When one Ti atom on a free-standing octahedral (1T) HfS₂ monolayer missing one S atom from its upper face is calculated with HSE06+rVV10 on r²SCAN+rVV10 geometries (remark: not checked against measurements; may not be converged), the ΔE‡ for downward passage through the sheet, relative to the landing site on the upper face is 2.38 eV and the permeation barrier through the sheet from the lower side, relative to the adsorption site where the atom lands is 2.70 eV.
We ran r²SCAN+rVV10 on single Ir atom on suspended pristine single-layer 1H-MoS₂, 4% biaxial tension applied (remark: not checked against measurements; a trap on the path costs more to leave) and found that its trans-sheet penetration energy barrier measured from the as-landed position is 0.92 eV.
We ran r²SCAN+rVV10 on single Cu atom on suspended pristine single-layer 1H-WSe₂, 6% biaxial tension applied (remark: not checked against measurements) and found that its trans-sheet penetration energy barrier measured from the as-landed position is 0.68 eV.
We ran rev-vdW-DF2 on r²SCAN+rVV10 geometries on one Bi atom on a free-standing octahedral (1T) PtS₂ monolayer missing one S atom from its upper face (remark: not checked against measurements; may not be converged) and found that its ΔE‡ for downward passage through the sheet, relative to the landing site on the upper face is 2.84 eV and its permeation barrier through the sheet from the lower side, relative to the adsorption site where the atom lands is 1.36 eV.
We ran r²SCAN+rVV10 on single indium adatom on suspended monolayer WSe₂ (1H polytype) without defects (remark: not checked against measurements) and found that its trans-sheet penetration energy barrier measured from the as-landed position is 5.38 eV.
When one Li atom on free-standing monolayer 1H-WS2 with two neighbouring S vacancies in the upper face is calculated with rev-vdW-DF2 on r²SCAN+rVV10 geometries (remark: not checked against measurements), the ΔE‡ for downward passage through the sheet, relative to the landing site on the upper face is 5.15 eV and the permeation barrier through the sheet from the lower side, relative to the adsorption site where the atom lands is 5.08 eV.
When lone manganese adatom on suspended monolayer 1H-MoSe₂ with a molybdenum monovacancy is calculated with r²SCAN+rVV10 (remark: not checked against measurements; the atom falls into the opening, which then holds it; leaving the opening costs more), the trans-sheet penetration energy barrier measured from the as-landed position is 0.00 eV.
We ran RPBE on r²SCAN+rVV10 geometries on single Au atom on suspended pristine single-layer 1H-MoS₂, 4% biaxial tension applied (remark: not checked against measurements) and found that its trans-sheet penetration energy barrier measured from the as-landed position is 3.87 eV.
We ran HSE06+rVV10 on r²SCAN+rVV10 geometries on one Sb adatom on free-standing monolayer 1H-MoS₂ with a 21.8° pentagon-heptagon tilt boundary containing Mo-Mo bonds (remark: not checked against measurements; the saddle is unconfirmed) and found that its trans-sheet penetration energy barrier measured from the as-landed position is 2.04 eV.
We ran RPBE on r²SCAN+rVV10 geometries on one Pt adatom on freestanding perfect h-BN monolayer with the in-plane lattice expanded by 6% biaxially (remark: not checked against measurements) and found that its trans-sheet penetration energy barrier measured from the as-landed position is 3.96 eV.
When one Pd atom on a free-standing octahedral (1T) SnS₂ monolayer missing one S atom from its upper face is calculated with r²SCAN+rVV10 (remark: not checked against measurements; from below, a trap on the path costs more to leave), the ΔE‡ for downward passage through the sheet, relative to the landing site on the upper face is 1.38 eV and the permeation barrier through the sheet from the lower side, relative to the adsorption site where the atom lands is 1.17 eV.
When one In atom on a free-standing octahedral (1T) PtS₂ monolayer missing one S atom from the upper face and a nearest S atom from the lower face is calculated with HSE06+rVV10 on r²SCAN+rVV10 geometries (remark: not checked against measurements; the empty opening is metastable), the trans-sheet penetration energy barrier measured from the as-landed position is 1.38 eV.
We ran HSE06+rVV10 on r²SCAN+rVV10 geometries on one calcium atom on an unsupported 1H-WSe₂ monolayer with a pair of selenium vacancies stacked directly above one another in the two faces (remark: not checked against measurements) and found that its trans-sheet penetration energy barrier measured from the as-landed position is 4.07 eV.
We ran rev-vdW-DF2 on r²SCAN+rVV10 geometries on one Ta atom on free-standing monolayer h-BN with a single B vacancy whose 3 rim atoms are replaced by O (remark: not checked against measurements; a trap on the path costs more to leave; assumes that the spin changes freely) and found that its trans-sheet penetration energy barrier measured from the as-landed position is 0.60 eV.
We ran r²SCAN+rVV10 on single Bi adatom on a free-standing pristine 1T-TiS₂ monolayer (remark: not checked against measurements; assumes that the spin changes freely) and found that its trans-sheet penetration energy barrier measured from the as-landed position is 3.80 eV.
We ran rev-vdW-DF2 on r²SCAN+rVV10 geometries on one W atom on free-standing monolayer InSe with one Se vacancy in the upper face (remark: not checked against measurements; may not be converged; a trap on the path costs more to leave; from below, a trap on the path costs more to leave; the highest hop lies on one face, not in the crossing; assumes that the spin changes freely; leaving the opening costs more) and found that its ΔE‡ for downward passage through the sheet, relative to the landing site on the upper face is 0.40 eV and its permeation barrier through the sheet from the lower side, relative to the adsorption site where the atom lands is 0.23 eV.
When single Ag atom on suspended pristine graphene, 4% biaxial tension applied is calculated with rev-vdW-DF2 on r²SCAN+rVV10 geometries (remark: not checked against measurements), the trans-sheet penetration energy barrier measured from the as-landed position is 9.70 eV.
We ran HSE06+rVV10 on r²SCAN+rVV10 geometries on a lone W atom on free-standing graphene with a N–O alternately co-doped double vacancy (4 rim atoms substituted) (remark: not checked against measurements; a trap on the path costs more to leave; assumes that the spin changes freely; leaving the opening costs more) and found that its trans-sheet penetration energy barrier measured from the as-landed position is 2.34 eV.
We ran RPBE on r²SCAN+rVV10 geometries on one Sc adatom on a free-standing one-layer h-BN sheet with a single B vacancy whose 3 rim atoms are O in place of the host atoms (remark: not checked against measurements) and found that its trans-sheet penetration energy barrier measured from the as-landed position is 1.94 eV.
When one Bi atom on a free-standing octahedral (1T) PtSe₂ monolayer missing one Se atom from its upper face is calculated with HSE06+rVV10 on r²SCAN+rVV10 geometries (remark: not checked against measurements; may not be converged), the ΔE‡ for downward passage through the sheet, relative to the landing site on the upper face is 3.48 eV and the permeation barrier through the sheet from the lower side, relative to the adsorption site where the atom lands is 1.39 eV.
We ran HSE06+rVV10 on r²SCAN+rVV10 geometries on lone yttrium adatom on suspended monolayer 1H-WS₂ with a tungsten monovacancy (remark: not checked against measurements; a trap on the path costs more to leave; leaving the opening costs more) and found that its trans-sheet penetration energy barrier measured from the as-landed position is 0.00 eV.
We ran RPBE on r²SCAN+rVV10 geometries on Sn on pristine free-standing 1L h-BN (single atom) (remark: not checked against measurements; assumes that the spin changes freely) and found that its trans-sheet penetration energy barrier measured from the as-landed position is 8.14 eV.
When one Zn atom on a free-standing octahedral (1T) TiS₂ monolayer missing one S atom from the upper face and a nearest S atom from the lower face is calculated with HSE06+rVV10 on r²SCAN+rVV10 geometries (remark: not checked against measurements; the empty opening is metastable), the trans-sheet penetration energy barrier measured from the as-landed position is 0.99 eV.
When Cr on free-standing 1L h-BN with an H-passivated single-ring hexavacancy, one H on each of its 6 edge atoms is calculated with rev-vdW-DF2 on r²SCAN+rVV10 geometries (remark: not checked against measurements), the trans-sheet penetration energy barrier measured from the as-landed position is 0.88 eV.
We ran r²SCAN+rVV10 on one Li atom on a free-standing trigonal-prismatic (1H) WSe₂ monolayer missing two adjacent Se atoms from its upper face (remark: not checked against measurements) and found that its ΔE‡ for downward passage through the sheet, relative to the landing site on the upper face is 3.95 eV and its permeation barrier through the sheet from the lower side, relative to the adsorption site where the atom lands is 3.58 eV.
When one Fe atom on free-standing monolayer 1T-SnS2 with two S vacancies, one in each face and as close as they can be is calculated with r²SCAN+rVV10 (remark: not checked against measurements; assumes that the spin changes freely), the trans-sheet penetration energy barrier measured from the as-landed position is 1.53 eV.
We ran rev-vdW-DF2 on r²SCAN+rVV10 geometries on one Ti atom on free-standing graphene with a divacancy whose 4 rim atoms each carry one H (remark: not checked against measurements; leaving the opening costs more) and found that its trans-sheet penetration energy barrier measured from the as-landed position is 0.44 eV.
We ran HSE06+rVV10 on r²SCAN+rVV10 geometries on one Al atom on free-standing monolayer 1H-WS2 with O in place of one S of the upper face (remark: not checked against measurements) and found that its ΔE‡ for downward passage through the sheet, relative to the landing site on the upper face is 4.80 eV and its permeation barrier through the sheet from the lower side, relative to the adsorption site where the atom lands is 4.12 eV.
When single In adatom on a free-standing pristine 1T-TiS₂ monolayer is calculated with rev-vdW-DF2 on r²SCAN+rVV10 geometries (remark: not checked against measurements; assumes that the spin changes freely), the trans-sheet penetration energy barrier measured from the as-landed position is 4.50 eV.
When one Y atom on free-standing pristine graphene is calculated with HSE06+rVV10 on r²SCAN+rVV10 geometries (remark: not checked against measurements; assumes that the spin changes freely), the trans-sheet penetration energy barrier measured from the as-landed position is 9.26 eV.
We ran r²SCAN+rVV10 on one Ni atom on free-standing graphene with a hexavacancy (one ring removed) (remark: not checked against measurements; the atom falls into the opening, which then holds it; leaving the opening costs more) and found that its trans-sheet penetration energy barrier measured from the as-landed position is 0.00 eV.
When one Ir atom on free-standing monolayer 1T-TiS2 with two S vacancies, one in each face and as close as they can be is calculated with rev-vdW-DF2 on r²SCAN+rVV10 geometries (remark: not checked against measurements; the empty opening is metastable; assumes that the spin changes freely), the trans-sheet penetration energy barrier measured from the as-landed position is 0.90 eV and the out-of-plane migration barrier through the layer, starting at the deepest site is 1.03 eV.